First-principles data

Task: estimate the HSE06 on a learned potential's paths result for interstitial F (F_i) diffusion in B3 Ca5 F1 O9 (Cm) (ion charge: -1, path: the easiest).
Answer: Em 0.05 eV